compound & theory & remark & result \\
\hline
one Na atom on free-standing monolayer 1H-MoS2 with two S vacancies, one in each face and as close as they can be, at 6% biaxial tension & RPBE on r2SCAN+rVV10 geometries & the same calculation in r2SCAN+rVV10 missed its lab check; the highest hop lies on one face, not in the crossing & saddle-point energy for permeation relative to the free atom -0.59 eV; energy difference between the penetration transition state and an adatom on the pristine sheet, positive if the transition state is higher 1.14 eV \\
one C atom on free-standing monolayer 1H-WSe$_2$ lacking two Se atoms, one from each face and as near each other as possible & rev-vdW-DF2 on r2SCAN+rVV10 geometries & r2SCAN+rVV10 missed the one such barrier measured; bonds of the sheet break open; partly strain, at r2SCAN+rVV10's lattice constant & saddle-point energy for passage through the sheet relative to the isolated atom -7.83 eV \\
Zr adatom on a free-standing GaSe monolayer containing a single top-layer Se vacancy & HSE06+rVV10 on r2SCAN+rVV10 geometries & the same calculation in r2SCAN+rVV10 missed its lab check & saddle-point energy for permeation relative to the free atom -2.85 eV; energy difference between the penetration transition state and an adatom on the pristine sheet, positive if the transition state is higher 1.93 eV \\
one Cl atom on a free-standing hexagonal BN monolayer with one N atom and its three nearest neighbours removed and the 6 atoms at the pore edge replaced by O & RPBE-D3(0) on r2SCAN+rVV10 geometries & r2SCAN+rVV10 missed the one such barrier measured; partly strain, at r2SCAN+rVV10's lattice constant & saddle-point energy for passage through the sheet relative to the isolated atom 1.15 eV; energy relative to ½ Cl$_2$ at the transition state for passing through 2.45 eV; transmission transition-state energy referenced to the adsorbed atom on the undefected layer 1.77 eV \\
one B atom on suspended single-layer hexagonal BN containing a one-ring (six-atom) vacancy with 6 edge atoms each passivated by a single H & r2SCAN+rVV10 & not checked against measurements; roughly relaxed, and needn't be a minimum or a saddle & energy relative to the isolated atom, pinned at the widest channel's narrowest point 0.08 eV \\
lone yttrium atom on a free-standing one-layer 1H-MoTe$_2$ membrane with one missing Te atom in the top face & r2SCAN+rVV10 & this method missed its lab check; the highest hop lies on one face, not in the crossing & saddle-point energy for permeation relative to the free atom -2.05 eV; E$_f$ of the penetration transition state (μ_Y = bulk Y) 2.28 eV; energy difference between the penetration transition state and an adatom on the pristine sheet, positive if the transition state is higher -0.03 eV \\
one N atom on free-standing monolayer h-BN with a four-atom hole (one N and its three neighbours) whose 6 rim atoms are replaced by O & RPBE-D3(0) on r2SCAN+rVV10 geometries & r2SCAN+rVV10 missed the one such barrier measured; changing places with one of the sheet's atoms may be far easier; partly strain, at r2SCAN+rVV10's lattice constant & saddle-point energy for passage through the sheet relative to the isolated atom 0.62 eV; energy relative to ½ N$_2$ at the transition state for passing through 5.65 eV; transmission transition-state energy referenced to the adsorbed atom on the undefected layer 1.03 eV \\
one Ta atom on free-standing pristine monolayer 1H-MoS2, at 6% biaxial tension & HSE06+rVV10 on r2SCAN+rVV10 geometries & the same calculation in r2SCAN+rVV10 missed its lab check; the top is a crossing of two electronic states & saddle-point energy for permeation relative to the free atom -5.70 eV \\
system of one F atom and an unsupported 1H-MoS$_2$ monolayer with one vacant S site in its upper face & r2SCAN+rVV10 & r2SCAN+rVV10 missed the one such barrier measured; bonds of the sheet break open & saddle-point energy for passage through the sheet relative to the isolated atom 1.50 eV; energy relative to ½ F$_2$ at the transition state for passing through 2.35 eV; transmission transition-state energy referenced to the adsorbed atom on the undefected layer 2.89 eV \\
one Nb atom on free-standing monolayer 1H-WSe2 with a vacancy of one W and all its six Se neighbours & HSE06+rVV10 on r2SCAN+rVV10 geometries & the same calculation in r2SCAN+rVV10 missed its lab check; the top is a crossing of two electronic states; includes a lasting relaxation of the sheet; the empty opening is metastable & saddle-point energy for permeation relative to the free atom -7.58 eV; energy difference between the penetration transition state and an adatom on the pristine sheet, positive if the transition state is higher -5.82 eV \\
one Si atom on free-standing monolayer 1H-MoS$_2$ lacking two S atoms, one from each face and as near each other as possible & r2SCAN+rVV10 & r2SCAN+rVV10 missed the one such barrier measured; bonds of the sheet break open & saddle-point energy for passage through the sheet relative to the isolated atom -1.72 eV \\
one S atom on free-standing graphene with a four-atom hole (one C and its three neighbours) & r2SCAN+rVV10 & r2SCAN+rVV10 missed the one such barrier measured; bonds of the sheet break open & saddle-point energy for passage through the sheet relative to the isolated atom -5.00 eV; transmission transition-state energy referenced to the adsorbed atom on the undefected layer -4.43 eV \\
one Sc atom on free-standing monolayer h-BN with a four-atom hole (one N and its three neighbours) whose 6 rim atoms each carry one H & r2SCAN+rVV10 & this method missed its lab check & saddle-point energy for permeation relative to the free atom 0.23 eV; E$_f$ of the penetration transition state (μ_Sc = bulk Sc) 4.42 eV; energy difference between the penetration transition state and an adatom on the pristine sheet, positive if the transition state is higher 0.88 eV \\
lone H atom on free-standing monolayer h-BN with one B vacancy whose 3 bordering atoms are exchanged for O & RPBE-D3(0) on r2SCAN+rVV10 geometries & r2SCAN+rVV10 missed the one such barrier measured; partly strain, at r2SCAN+rVV10's lattice constant & saddle-point energy for passage through the sheet relative to the isolated atom 1.05 eV; energy relative to ½ H$_2$ at the transition state for passing through 3.33 eV; transmission transition-state energy referenced to the adsorbed atom on the undefected layer 1.10 eV \\
one Se atom on free-standing graphene with a divacancy rebuilt as three pentagons and three heptagons & HSE06-D3(BJ) on r2SCAN+rVV10 geometries & r2SCAN+rVV10 missed the one such barrier measured; bonds of the sheet break open; partly strain, at r2SCAN+rVV10's lattice constant & saddle-point energy for passage through the sheet relative to the isolated atom 3.23 eV \\
one Ca atom on free-standing monolayer 1T-SnS2 with two S vacancies, one in each face and as close as they can be & RPBE on r2SCAN+rVV10 geometries & the same calculation in r2SCAN+rVV10 missed its lab check; may not be converged & saddle-point energy for permeation relative to the free atom -2.25 eV; energy difference between the penetration transition state and an adatom on the pristine sheet, positive if the transition state is higher 1.05 eV \\
one Cr atom on free-standing pristine monolayer 1H-WSe2, at 4% biaxial tension & r2SCAN+rVV10 & this method missed its lab check; the top is a crossing of two electronic states & saddle-point energy for permeation relative to the free atom -0.15 eV; E$_f$ of the penetration transition state (μ_Cr = bulk Cr) 3.60 eV \\
one F atom on free-standing graphene with a divacancy whose 4 rim atoms are replaced by N & rev-vdW-DF2 on r2SCAN+rVV10 geometries & r2SCAN+rVV10 missed the one such barrier measured; partly strain, at r2SCAN+rVV10's lattice constant & saddle-point energy for passage through the sheet relative to the isolated atom 0.02 eV; energy relative to ½ F$_2$ at the transition state for passing through 1.20 eV; transmission transition-state energy referenced to the adsorbed atom on the undefected layer 1.91 eV \\
atomic selenium (one atom) on free-standing pristine ML 1H-WS$_2$ & HSE06-D3(BJ) on r2SCAN+rVV10 geometries & r2SCAN+rVV10 missed the one such barrier measured; bonds of the sheet break open; new bonds form within the sheet; partly strain, at r2SCAN+rVV10's lattice constant & saddle-point energy for passage through the sheet relative to the isolated atom 5.81 eV \\